Calculations on ZnCr5S8 in I-4m2 with HSE06 yield a calculated smallest direct gap of 1.66 eV.